Simulation summary

- YbNi4Au (F-43m): AM05 (remark: 4f moments left out) D(E) averaged from about 0.4 eV below to about 0.4 eV above E_F 1.316 states/eV per atom, maximum site-projected spin moment 0.000 Bohr magnetons
- In3La9C2 (#164), neutral In vacancy (site 2 of 2), 28-atom supercell: r²SCAN+SOC D(E) averaged from about 0.4 eV below to about 0.4 eV above E_F 0.857 states/eV per atom